{"compound": "AlIn₄P₃As₂", "space_group": "No. 8", "system": "neutral antisite In on the As sublattice (In_As) (site 2 of 2), 30-atom supercell, elemental reference states", "method": "GGA-PBE", "remark": "doubtful: it includes the strain energy of another functional's geometry", "formation energy E_f [eV]": 2.32}
{"compound": "rock-salt SrSe", "space_group": "Fm-3m", "system": "neutral Se interstitial, 32-atom cell, Se-rich", "method": "PBE+D3(BJ)", "remark": "doubtful: it includes the strain energy of another functional's geometry", "formation energy E_f [eV]": 1.92}
{"compound": "ordered Sn₀.₂₅Si₀.₇₅O₂", "space_group": "No. 65", "system": "neutral O monovacancy (V_O) (next to 1 O, 2 Si and 1 Sn), 24-atom supercell, elemental reference states", "method": "r²SCAN", "formation energy E_f [eV]": 4.25}
{"compound": "ordered Zr₀.₂₅Ti₀.₇₅O₂", "space_group": "No. 8", "system": "neutral H in an interstitial position (Hᵢ), 36-atom supercell, elemental reference states", "method": "GGA-PBEsol", "formation energy E_f [eV]": 0.30}
{"compound": "Mg4GeSiO8", "space_group": "P3m1", "system": "neutral O vacancy (site 4 of 4), 28-atom cell, from the pure elements", "method": "r²SCAN", "formation energy E_f [eV]": 4.55}
{"compound": "In2GeSiO7", "space_group": "Cm", "system": "neutral In vacancy, 33-atom cell, from the pure elements", "method": "RPBE", "remark": "doubtful: it includes the strain energy of another functional's geometry", "formation energy E_f [eV]": 8.61}
{"compound": "In₆P₄SbAs", "space_group": "No. 21", "system": "neutral In monovacancy (V_In) (next to 4 P), 24-atom supercell, elemental reference states", "method": "AM05", "remark": "doubtful: it includes the strain energy of another functional's geometry", "formation energy E_f [eV]": 3.90}
{"compound": "ordered Sn₀.₂₅Si₀.₇₅", "space_group": "No. 51", "system": "neutral Sn monovacancy (V_Sn), 32-atom host supercell, Si-rich regime", "method": "GGA-PBE", "formation energy E_f [eV]": 1.04}
{"compound": "Si8Ge7Sn", "space_group": "Cm", "system": "neutral Sn-on-Si antisite (site 5 of 8), 48-atom cell, from the pure elements", "method": "PET-OMat-S (machine-learned potential)", "formation energy E_f [eV]": 0.33}
{"compound": "Mo2SeTe3", "space_group": "P3m1", "system": "neutral Te vacancy (site 2 of 3), 24-atom cell, from the pure elements", "method": "MACE-MPA-0 (machine-learned potential)", "remark": "doubtful: it includes the strain energy of another functional's geometry", "formation energy E_f [eV]": 2.34}
{"compound": "Ge11Si3", "space_group": "P1", "system": "neutral Si interstitial, 42-atom cell, Si-rich", "method": "GGA-PBE", "remark": "doubtful: it includes the strain energy of another functional's geometry", "formation energy E_f [eV]": 3.92}
{"compound": "ordered Hf₀.₅Zr₀.₅O₂", "space_group": "No. 7", "system": "neutral O monovacancy (V_O) (site 1 of 4), 24-atom supercell, elemental reference states", "method": "GGA-PBE", "formation energy E_f [eV]": 6.14}
{"compound": "TaMoS4", "space_group": "P-6m2", "system": "neutral S-on-Mo antisite, 24-atom cell, from the pure elements", "method": "optB88-vdW", "remark": "doubtful: it includes the strain energy of another functional's geometry", "formation energy E_f [eV]": 5.58}
{"compound": "ordered W₀.₅Mo₀.₅Al₅", "space_group": "No. 149", "system": "neutral Al monovacancy (V_Al) (site 5 of 5), 36-atom supercell, elemental reference states", "method": "GGA-PBEsol", "remark": "doubtful: it includes the strain energy of another functional's geometry", "formation energy E_f [eV]": 2.10}
{"compound": "GaSb", "space_group": "No. 156", "system": "neutral antisite Ga on the Sb sublattice (Ga_Sb), 36-atom host supercell, Sb-rich regime", "method": "GGA-PBEsol", "remark": "doubtful", "formation energy E_f [eV]": 1.20}
{"compound": "ordered InAs₀.₂₅Sb₀.₇₅", "space_group": "No. 115", "system": "neutral antisite In on the Sb sublattice (In_Sb) (site 1 of 2), 32-atom supercell, elemental reference states", "method": "SevenNet-l3i5 (machine-learned potential)", "formation energy E_f [eV]": 0.71}